| formula | space group | case | theory | result |
|---|---|---|---|---|
| Nd2Co2In | Pbam, no. 55 | - | GGA-PBE | cell parameter a 7.279 Å; b-axis length 7.331 Å; c 4.074 Å |
| Ga4TeSeS2 | P3m1, no. 156 | ε_biax = -0.8% in the (0001) plane | PBE+D3(BJ) | lowest zone-centre optic mode frequency (negative when imaginary) 21.02 cm-1 |